Relaxed structures from a DFT study of the etch step (*Ge)(*GeF)GeF2 + Br2(g) → (*Ge)GeBrF2 + *GeBrF (Br2 breaking the Ge-Ge chain bond; once the site has reacted with 1 F2) on Ge(110), with one F on each top Ge atom

They can include metastable forms and reference structures, such as a clean host or a free molecule. Learned potentials proposed many of the starting structures, and made any amorphous part.

A slab (F14Ge60H12), relaxed in r2SCAN+rVV10 with the first 24 atoms held:
86
Lattice="11.9997 0 0 0 11.3135 0 0 0 27.5" pbc="T T F"
H 2 0.518 6
H 6 0.518 6
H 10 0.518 6
H 0 3.724 6
H 4 3.724 6
H 8 3.724 6
H 2 6.175 6
H 6 6.175 6
H 10 6.175 6
H 0 9.381 6
H 4 9.381 6
H 8 9.381 6
Ge 2 1.414 7.253
Ge 6 1.414 7.253
Ge 10 1.414 7.253
Ge 0 2.828 7.253
Ge 4 2.828 7.253
Ge 8 2.828 7.253
Ge 2 7.071 7.253
Ge 6 7.071 7.253
Ge 10 7.071 7.253
Ge 0 8.485 7.253
Ge 4 8.485 7.253
Ge 8 8.485 7.253
Ge 9.996 0.005 9.234
Ge 0.004 4.237 9.234
Ge 7.998 4.248 9.233
Ge 4 4.253 9.224
Ge 10.006 5.649 9.223
Ge 1.994 5.661 9.247
Ge 6.002 5.661 9.235
Ge 3.997 9.894 9.235
Ge 8.005 9.895 9.247
Ge 11.993 9.906 9.224
Ge 2.001 11.308 9.233
Ge 5.999 11.303 9.222
Ge 2.006 1.413 11.224
Ge 6.002 1.413 11.198
Ge 9.99 1.423 11.226
Ge 0.008 2.82 11.226
Ge 3.997 2.829 11.202
Ge 7.992 2.83 11.225
Ge 10.01 7.05 11.215
Ge 1.976 7.082 11.248
Ge 6.009 7.084 11.222
Ge 3.988 8.472 11.224
Ge 8.024 8.472 11.246
Ge 11.989 8.505 11.216
Ge 3.996 4.317 13.129
Ge 6.007 11.237 13.122
Ge 2.027 0.016 13.232
Ge 9.97 0.032 13.231
Ge 0.028 4.21 13.232
Ge 7.971 4.228 13.232
Ge 10.017 5.593 13.182
Ge 6.01 5.689 13.224
Ge 3.99 9.87 13.226
Ge 11.982 9.963 13.183
Ge 1.975 5.705 13.281
Ge 8.025 9.848 13.278
Ge 10.045 7.023 15.135
Ge 11.951 8.533 15.137
Ge 9.978 1.458 15.233
Ge 0.013 2.783 15.234
Ge 5.993 7.086 15.244
Ge 4.006 8.469 15.244
Ge 6.322 1.018 15.268
Ge 2.031 1.396 15.27
Ge 7.962 2.847 15.271
Ge 3.673 3.222 15.278
Ge 1.942 7.188 15.292
Ge 8.055 8.369 15.291
F 4.792 0.859 16.092
F 5.192 3.37 16.121
F 2.803 4.478 16.104
F 7.187 11.08 16.107
F 10.118 5.952 16.497
F 11.873 9.603 16.5
F 2.027 0.33 16.626
F 9.997 0.402 16.605
F 11.995 3.84 16.605
F 7.964 3.906 16.631
F 5.901 6.025 16.611
F 4.096 9.52 16.619
F 1.677 6.546 16.875
F 8.326 9.018 16.871

A slab (Br2F14Ge60H12), relaxed in r2SCAN+rVV10 with the first 24 atoms held:
88
Lattice="11.9997 0 0 0 11.3135 0 0 0 27.5" pbc="T T F"
H 2 0.518 6
H 6 0.518 6
H 10 0.518 6
H 0 3.724 6
H 4 3.724 6
H 8 3.724 6
H 2 6.175 6
H 6 6.175 6
H 10 6.175 6
H 0 9.381 6
H 4 9.381 6
H 8 9.381 6
Ge 2 1.414 7.253
Ge 6 1.414 7.253
Ge 10 1.414 7.253
Ge 0 2.828 7.253
Ge 4 2.828 7.253
Ge 8 2.828 7.253
Ge 2 7.071 7.253
Ge 6 7.071 7.253
Ge 10 7.071 7.253
Ge 0 8.485 7.253
Ge 4 8.485 7.253
Ge 8 8.485 7.253
Ge 9.997 0 9.228
Ge 0.003 4.239 9.236
Ge 4 4.255 9.223
Ge 7.997 4.253 9.224
Ge 1.992 5.664 9.249
Ge 6.002 5.665 9.238
Ge 10.006 5.654 9.228
Ge 3.998 9.893 9.235
Ge 11.993 9.903 9.228
Ge 2 11.306 9.235
Ge 5.999 11.3 9.224
Ge 8.005 9.892 9.25
Ge 2.004 1.413 11.226
Ge 6.004 1.408 11.204
Ge 9.988 1.418 11.213
Ge 0.004 2.818 11.226
Ge 3.999 2.823 11.195
Ge 7.995 2.824 11.199
Ge 1.972 7.089 11.248
Ge 6.017 7.08 11.235
Ge 10.009 7.053 11.226
Ge 3.994 8.468 11.223
Ge 11.983 8.515 11.234
Ge 8.024 8.482 11.262
Ge 3.996 4.316 13.113
Ge 6.001 11.246 13.145
Ge 2.026 0.009 13.231
Ge 9.958 0.071 13.242
Ge 0.026 4.211 13.233
Ge 7.982 4.197 13.209
Ge 10.01 5.59 13.192
Ge 6.023 5.667 13.231
Ge 3.99 9.87 13.218
Ge 11.963 9.984 13.203
Ge 1.977 5.699 13.269
Ge 8.028 9.857 13.304
Ge 11.958 8.528 15.143
Ge 0.046 2.785 15.237
Ge 10.051 7.016 15.155
Ge 5.988 7.07 15.25
Ge 4.008 8.463 15.225
Ge 6.33 1.025 15.302
Ge 2.056 1.389 15.266
Ge 9.996 1.479 15.273
Ge 7.962 2.86 15.273
Ge 3.685 3.226 15.258
Ge 1.948 7.18 15.271
Ge 8.052 8.355 15.316
F 5.217 3.37 16.081
F 2.838 4.475 16.114
F 7.219 11.063 16.083
F 4.84 0.861 16.191
F 10.046 0.228 16.474
F 7.877 4.123 16.45
F 10.175 5.945 16.518
F 2.04 0.35 16.645
F 0.111 3.859 16.609
F 4.094 9.515 16.601
F 11.946 9.529 16.559
F 5.828 6.062 16.65
F 1.683 6.54 16.858
F 8.28 8.978 16.915
Br 10.042 2.872 18.394
Br 8.091 1.73 18.776

A slab (Br2F14Ge60H12), relaxed in r2SCAN+rVV10 with the first 24 atoms held:
88
Lattice="11.9997 0 0 0 11.3135 0 0 0 27.5" pbc="T T F"
H 2 0.518 6
H 6 0.518 6
H 10 0.518 6
H 0 3.724 6
H 4 3.724 6
H 8 3.724 6
H 2 6.175 6
H 6 6.175 6
H 10 6.175 6
H 0 9.381 6
H 4 9.381 6
H 8 9.381 6
Ge 2 1.414 7.253
Ge 6 1.414 7.253
Ge 10 1.414 7.253
Ge 0 2.828 7.253
Ge 4 2.828 7.253
Ge 8 2.828 7.253
Ge 2 7.071 7.253
Ge 6 7.071 7.253
Ge 10 7.071 7.253
Ge 0 8.485 7.253
Ge 4 8.485 7.253
Ge 8 8.485 7.253
Ge 9.981 0.012 9.228
Ge 0.005 4.231 9.228
Ge 4.009 4.235 9.239
Ge 8 4.229 9.249
Ge 2 5.644 9.207
Ge 10.008 5.637 9.216
Ge 6.008 5.655 9.245
Ge 4.012 9.906 9.225
Ge 7.995 9.901 9.246
Ge 11.975 9.931 9.219
Ge 2.006 11.309 9.239
Ge 5.996 0.016 9.25
Ge 1.95 7.169 11.097
Ge 2.017 1.41 11.24
Ge 9.999 1.399 11.237
Ge 0.009 2.799 11.209
Ge 7.986 2.803 11.248
Ge 10.012 7.031 11.206
Ge 6.027 7.074 11.245
Ge 4.01 8.478 11.201
Ge 8.043 8.459 11.231
Ge 11.958 8.541 11.215
Ge 5.994 1.393 11.28
Ge 3.998 2.857 11.264
Ge 3.859 4.526 13.077
Ge 1.854 5.828 13.072
Ge 0.004 4.227 13.178
Ge 9.961 5.547 13.156
Ge 4.03 9.861 13.208
Ge 6.083 11.171 13.2
Ge 10.037 0.003 13.252
Ge 7.93 4.153 13.284
Ge 6.005 5.698 13.276
Ge 8.099 9.81 13.267
Ge 0.04 9.884 13.282
Ge 2.055 11.308 13.25
F 5.191 2.416 14.213
Ge 3.753 3.167 15.072
Ge 10.047 6.928 15.133
Ge 10.048 1.454 15.243
Ge 0.043 2.823 15.19
Ge 2.036 7.076 15.152
Ge 4.029 8.459 15.206
Ge 2.032 1.436 15.256
Ge 7.978 2.734 15.33
Ge 6.053 7.13 15.301
Ge 8.139 8.376 15.3
Ge 11.995 8.383 15.258
Ge 6.35 0.903 15.379
F 7.048 10.867 16.247
F 4.882 1.038 16.309
F 2.209 5.741 16.277
F 4.578 3.803 16.433
F 10.205 0.313 16.542
F 10.076 5.825 16.478
F 0.092 3.859 16.583
F 7.854 3.952 16.57
F 3.942 9.553 16.553
F 2.031 0.457 16.676
F 5.989 6.147 16.724
F 11.955 9.392 16.665
F 8.567 9.015 16.855
Br 8.021 1.934 18.528
Br 8.376 11.174 19.425

A slab (Br2F14Ge60H12), relaxed in r2SCAN+rVV10 with the first 24 atoms held:
88
Lattice="11.9997 0 0 0 11.3135 0 0 0 27.5" pbc="T T F"
H 2 0.518 6
H 6 0.518 6
H 10 0.518 6
H 0 3.724 6
H 4 3.724 6
H 8 3.724 6
H 2 6.175 6
H 6 6.175 6
H 10 6.175 6
H 0 9.381 6
H 4 9.381 6
H 8 9.381 6
Ge 2 1.414 7.253
Ge 6 1.414 7.253
Ge 10 1.414 7.253
Ge 0 2.828 7.253
Ge 4 2.828 7.253
Ge 8 2.828 7.253
Ge 2 7.071 7.253
Ge 6 7.071 7.253
Ge 10 7.071 7.253
Ge 0 8.485 7.253
Ge 4 8.485 7.253
Ge 8 8.485 7.253
Ge 2.016 0.015 9.248
Ge 9.983 0.001 9.224
Ge -0.001 4.226 9.227
Ge 4.009 4.217 9.243
Ge 7.99 4.231 9.244
Ge 2.004 5.634 9.204
Ge 5.989 5.647 9.234
Ge 10.003 5.633 9.214
Ge 0 9.943 9.2
Ge 4.015 9.916 9.233
Ge 7.986 9.909 9.223
Ge 6.005 0.033 9.291
Ge 1.968 7.133 11.113
Ge 9.978 1.381 11.239
Ge 11.99 2.776 11.196
Ge 5.983 7.068 11.223
Ge 10.024 7.094 11.155
Ge 7.999 8.44 11.165
Ge 3.991 8.5 11.222
Ge 11.987 8.54 11.169
Ge 2.024 1.421 11.262
Ge 4.019 2.844 11.273
Ge 8.001 2.825 11.257
Ge 6.014 1.393 11.376
Ge 1.911 5.715 13.048
Ge 11.982 4.236 13.13
Ge 3.939 4.417 13.149
Ge 10.051 5.705 13.14
Ge 8.042 4.359 13.166
Ge 8.03 9.703 13.225
Ge 0.036 9.913 13.191
Ge 9.957 11.218 13.206
Ge 2.011 0.022 13.278
Ge 6.001 5.721 13.269
Ge 3.968 9.856 13.262
Ge 6.065 11.138 13.346
F 4.467 1.687 13.967
Ge 3.659 2.924 15.048
F 6.506 2.448 15.064
Ge 11.828 2.828 15.11
Ge 1.936 6.976 15.089
Ge 9.894 1.379 15.157
Ge 8.16 3.086 15.237
Ge 10.103 7.061 15.162
Ge 3.869 8.395 15.228
Ge 0.032 8.479 15.158
Ge 1.768 1.431 15.297
Ge 5.923 7.105 15.32
Ge 8.054 8.308 15.272
Ge 5.995 0.183 15.832
F 5.851 9.763 16.207
F 4.371 0.637 16.274
F 1.991 5.689 16.276
F 4.552 3.383 16.441
F 0.036 9.513 16.545
F 8.433 9.451 16.533
F 10.174 0.452 16.594
F 11.778 3.792 16.553
F 10.463 6.13 16.586
F 3.349 9.319 16.606
F 5.7 6.055 16.685
F 1.671 0.542 16.767
Br 8.166 4.317 17.134
Br 7.211 0.829 17.642

A slab (Br2F14Ge60H12), relaxed in r2SCAN+rVV10 with the first 24 atoms held:
88
Lattice="11.9997 0 0 0 11.3135 0 0 0 27.5" pbc="T T F"
H 2 0.518 6
H 6 0.518 6
H 10 0.518 6
H 0 3.724 6
H 4 3.724 6
H 8 3.724 6
H 2 6.175 6
H 6 6.175 6
H 10 6.175 6
H 0 9.381 6
H 4 9.381 6
H 8 9.381 6
Ge 2 1.414 7.253
Ge 6 1.414 7.253
Ge 10 1.414 7.253
Ge 0 2.828 7.253
Ge 4 2.828 7.253
Ge 8 2.828 7.253
Ge 2 7.071 7.253
Ge 6 7.071 7.253
Ge 10 7.071 7.253
Ge 0 8.485 7.253
Ge 4 8.485 7.253
Ge 8 8.485 7.253
Ge 9.985 0.015 9.238
Ge 4.01 4.249 9.221
Ge 11.988 4.232 9.228
Ge 1.987 5.631 9.202
Ge 6.018 5.647 9.232
Ge 9.994 5.655 9.245
Ge 4.011 9.911 9.216
Ge 7.998 9.907 9.237
Ge 11.987 9.924 9.215
Ge 2.005 11.311 9.225
Ge 6.004 0.02 9.277
Ge 8 4.22 9.266
Ge 1.963 7.092 11.134
Ge 4.002 8.417 11.134
Ge 2.014 1.417 11.211
Ge 9.994 1.414 11.247
Ge 0.002 2.81 11.213
Ge 3.994 2.852 11.22
Ge 6.034 7.061 11.218
Ge 10.011 7.072 11.242
Ge 8.017 8.491 11.225
Ge 11.987 8.515 11.192
Ge 5.987 1.436 11.317
Ge 8.001 2.839 11.315
Ge 3.963 4.397 13.106
Ge 1.933 5.7 13.105
Ge 3.958 9.744 13.139
Ge 0.007 4.228 13.186
Ge 0.016 9.924 13.191
Ge 8.008 9.869 13.25
Ge 5.918 11.166 13.22
Ge 2.061 11.267 13.167
Ge 9.995 11.307 13.234
Ge 7.988 4.278 13.313
Ge 6.009 5.719 13.265
Ge 10.029 5.659 13.25
F 5.692 2.558 14.943
Ge 2.148 1.388 15.141
Ge 3.956 3.06 15.117
Ge 1.95 7.042 15.118
Ge 0.168 2.778 15.151
Ge 10.077 7.12 15.231
Ge 3.932 8.388 15.177
Ge 0.038 8.512 15.172
Ge 10.172 1.358 15.258
Ge 6.02 7.156 15.281
Ge 8.086 8.454 15.258
Ge 8.62 3.219 15.487
Ge 5.955 0.289 15.66
F 10.017 4.334 15.654
F 7.633 0.705 15.901
F 6.079 9.888 16.083
F 3.543 9.528 16.438
F 4.052 4.058 16.508
F 1.907 5.94 16.458
F 10.288 0.321 16.63
F 1.952 0.455 16.585
F 0.412 3.658 16.625
F 0.145 9.539 16.559
F 5.983 6.126 16.676
F 8.49 9.381 16.669
F 10.135 6.512 16.856
Br 4.86 1.003 17.518
Br 7.597 3.622 17.461

A slab (Br2F14Ge60H12), relaxed in r2SCAN+rVV10 with the first 24 atoms held:
88
Lattice="11.9997 0 0 0 11.3135 0 0 0 27.5" pbc="T T F"
H 2 0.518 6
H 6 0.518 6
H 10 0.518 6
H 0 3.724 6
H 4 3.724 6
H 8 3.724 6
H 2 6.175 6
H 6 6.175 6
H 10 6.175 6
H 0 9.381 6
H 4 9.381 6
H 8 9.381 6
Ge 2 1.414 7.253
Ge 6 1.414 7.253
Ge 10 1.414 7.253
Ge 0 2.828 7.253
Ge 4 2.828 7.253
Ge 8 2.828 7.253
Ge 2 7.071 7.253
Ge 6 7.071 7.253
Ge 10 7.071 7.253
Ge 0 8.485 7.253
Ge 4 8.485 7.253
Ge 8 8.485 7.253
Ge 2.006 0.011 9.237
Ge 9.986 0.028 9.25
Ge 4.013 4.235 9.23
Ge 11.989 4.23 9.221
Ge 1.989 5.626 9.206
Ge 6.015 5.638 9.233
Ge 9.996 5.646 9.241
Ge 4.013 9.928 9.186
Ge 7.996 9.926 9.206
Ge 11.987 9.934 9.215
Ge 6.003 0.039 9.308
Ge 7.997 4.211 9.27
Ge 1.96 7.096 11.137
Ge 4.006 8.411 11.061
Ge 8.019 8.471 11.14
Ge 2.017 1.433 11.231
Ge 0.004 2.818 11.207
Ge 6.031 7.057 11.218
Ge 10.018 7.066 11.234
Ge 11.985 8.52 11.188
Ge 9.994 1.426 11.272
Ge 7.984 2.84 11.329
Ge 4.008 2.867 11.254
Ge 5.985 1.412 11.413
Ge 3.943 9.767 13.019
Ge 3.959 4.426 13.139
Ge 1.93 5.72 13.127
Ge 8.041 9.842 13.13
Ge 0.008 4.232 13.179
Ge 10.018 5.643 13.239
Ge 0.019 9.919 13.195
Ge 2.051 11.285 13.194
Ge 9.999 -0.001 13.267
Ge 7.959 4.295 13.315
Ge 5.996 5.775 13.312
Ge 5.95 11.08 13.343
F 5.695 2.43 14.574
Ge 3.896 8.468 15.039
Ge 0.159 2.785 15.141
Ge 4.049 2.979 15.07
Ge 8.156 8.46 15.107
Ge 2.16 1.412 15.178
Ge 1.96 7.061 15.154
Ge 10.098 7.075 15.239
Ge 0.03 8.518 15.196
Ge 10.138 1.389 15.3
Ge 6.011 7.312 15.304
Ge 8.551 3.235 15.486
F 9.952 4.351 15.675
Ge 5.952 0.072 15.909
F 7.484 0.901 16.068
F 3.551 9.874 16.055
F 8.602 9.705 16.255
F 4.318 3.929 16.471
F 2.074 5.972 16.498
F 4.83 1.223 16.607
F 0.399 3.758 16.559
F 0.117 9.589 16.553
F 10.289 0.45 16.736
F 2.02 0.593 16.691
F 5.92 6.39 16.768
F 10.079 6.534 16.887
Br 7.432 3.738 17.381
Br 6.025 9.897 17.668
